formula  system  method  remark  result
dried amorphous SiO2, with strained, exposed Si and 1.4 free OH per nm²  reaction Ge2H6 → GeH3* + GeH3* (opening one of the surface's Si-O bonds), 1.45 nm² cell, gas at 10 Pa  transition-state theory on r²SCAN+rVV10  this method missed its lab check on sticking probabilities; one patch of a glass that a learned potential made; the product can fall back, so it assumes a further step that takes 1 s; the slab has a lower form; with estimated vibrations  log10 of the net rate per site in s⁻¹, ignoring competing reactions (150 °C) -11.0; log10 of the net rate per site in s⁻¹, ignoring competing reactions (250 °C) -9.1; log10 of the net rate per site in s⁻¹, ignoring competing reactions (350 °C) -9.1; log10 of the net rate per site in s⁻¹, ignoring competing reactions (450 °C) -9.6
bare W(110) surface  reaction SiH(NMe2)3 → Si(NMe2)3* + H* (SiH(NMe2)3 = tris(dimethylamino)silane) at a full inhibitor layer of butanethiol (bound by BuSH → C4H9* + S* + ½ H2; 2.7 per nm²), less one molecule per cell,, 1.48 nm² periodic slab, gas held at 10 Pa  transition-state theory on r²SCAN+rVV10  not checked against measurements; assumes that the H is carried off; the inhibitors move aside, over an unknown barrier; with estimated vibrations  log10 of the net rate per site in s⁻¹, ignoring competing reactions (150 °C) 4.3; log10 of the net rate per site in s⁻¹, ignoring competing reactions (250 °C) 4.3; log10 of the net rate per site in s⁻¹, ignoring competing reactions (350 °C) 4.2
OH-terminated amorphous HfO2 (6.7 OH nm⁻²)  reaction [C2H5S]* + HfCp(NMe2)3 → NMe2* + [C2H5S]Hf(C5H5)(NMe2)2 (HfCp(NMe2)3 = (cyclopentadienyl)tris(dimethylamido)hafnium) at a full inhibitor layer of ethanethiol (bound by EtSH + OH* → C2H5S* + H2O; 3.3 per nm²), less one molecule per cell,, 1.19 nm² periodic slab, gas held at 10 Pa  transition-state theory on rev-vdW-DF2//r²SCAN+rVV10  not checked against measurements; a lower path may exist; from a constrained structure, not a true saddle; one patch of a glass that a learned potential made; the products lie above the transition state; the separated products may be too high; with estimated vibrations  log10 of the net rate per site in s⁻¹, ignoring competing reactions (150 °C) -7.3; log10 of the net rate per site in s⁻¹, ignoring competing reactions (250 °C) -7.3; log10 of the net rate per site in s⁻¹, ignoring competing reactions (350 °C) -7.2
non-crystalline Si3N4 with 4.3 surface NH2 and 4.3 surface NH per square nanometer  reaction RuO4 → RuO4* (in which the surface's Si-N bond parts) at a full inhibitor layer of butylamine (bound by BuNH2 → C4H11N*; 1.7 per nm²), 1.16 nm² periodic slab, gas held at 10 Pa  transition-state theory on HSE06-D3(BJ)//r²SCAN+rVV10  not checked against measurements; from a constrained structure, not a true saddle; its edge-sharing tetrahedra may be unusually reactive; one patch of a glass that a learned potential made; the adsorbed precursor is ionized, so this holds only at about one per cell; the final products' energy is unknown; the slab has a lower form; with estimated vibrations  log10 of the net rate per site in s⁻¹, ignoring competing reactions (150 °C) -31.7; log10 of the net rate per site in s⁻¹, ignoring competing reactions (250 °C) -25.0; log10 of the net rate per site in s⁻¹, ignoring competing reactions (350 °C) -20.8
pristine (100) surface of TiN  reaction MoF6 → MoF5* + F* at a full inhibitor layer of pyridine (bound by pyridine → C5H4N* + ½ H2; 4.5 per nm²), 1.78 nm² periodic slab, gas held at 10 Pa  transition-state theory on rev-vdW-DF2//r²SCAN+rVV10  not checked against measurements; each molecule is taken to wait as the bound ion; from a constrained structure, not a true saddle; its electronic state is in doubt; the adsorbed precursor is ionized, so this holds only at about one per cell; the product can fall back, so it assumes a further step that takes 1 s; the top may be a constrained point on the way into the layer; with estimated vibrations  log10 of the net rate per site in s⁻¹, ignoring competing reactions (250 °C) -4.9; log10 of the net rate per site in s⁻¹, ignoring competing reactions (400 °C) -4.1; log10 of the net rate per site in s⁻¹, ignoring competing reactions (550 °C) -4.3
bare Ru(0001) surface  reaction C4H9S* → C4H9* + S* at a full inhibitor layer of butanethiol (bound by BuSH → C4H9S* + ½ H2; 5.7 per nm²), cell footprint 1.57 nm²  transition-state theory on r²SCAN+rVV10  this method missed its lab check on layers' densities and losses; the loss may only thin the layer; the product can fall back, so it assumes a further step that takes 1 s; the products may lie far above their lowest places  log10 of the net rate per site in s⁻¹, ignoring competing reactions (150 °C) -3.6; log10 of the net rate per site in s⁻¹, ignoring competing reactions (250 °C) -2.9; log10 of the net rate per site in s⁻¹, ignoring competing reactions (350 °C) -2.4; log10 of the net rate per site in s⁻¹, ignoring competing reactions (450 °C) -2.1
bare Cu(111) surface  reaction RuCp2 → C10H9Ru* + H* (by C-H scission; RuCp2 = bis(cyclopentadienyl)ruthenium) at a full inhibitor layer of 3-hexyne (bound by hexyne → C6H9* + ½ H2; 2.7 per nm²), 1.48 nm² periodic slab, gas held at 10 Pa  transition-state theory on r²SCAN+rVV10  not checked against measurements; an unconfirmed saddle; assumes that the H is carried off; the inhibitors move aside, over an unknown barrier; with estimated vibrations  log10 of the net rate per site in s⁻¹, ignoring competing reactions (150 °C) -14.4; log10 of the net rate per site in s⁻¹, ignoring competing reactions (250 °C) -11.6; log10 of the net rate per site in s⁻¹, ignoring competing reactions (350 °C) -9.7
OH-terminated amorphous Al2O3 (7.2 OH nm⁻²)  reaction O-H* + Mo(NtBu)2(NMe2)2 → O-Mo(NtBu)2(NMe2)* + HNMe2 (Mo(NtBu)2(NMe2)2 = bis(tert-butylimido)bis(dimethylamido)molybdenum) at a full inhibitor layer of butylphosphonic acid (bound by BuPO3H2 + OH* → PC4H10O3* + H2O; 5.4 per nm²), less one molecule per cell,, 1.11 nm² periodic slab, gas held at 10 Pa  transition-state theory on ωB97M-V//r²SCAN+rVV10  not checked against measurements; crowded by its periodic images; from a constrained structure, not a true saddle; one patch of a glass that a learned potential made; the final products' energy is unknown; the reference layer relaxed to a lower form; the slab has a lower form; with estimated vibrations  log10 of the net rate per site in s⁻¹, ignoring competing reactions (150 °C) -90.3; log10 of the net rate per site in s⁻¹, ignoring competing reactions (250 °C) -74.1; log10 of the net rate per site in s⁻¹, ignoring competing reactions (350 °C) -63.1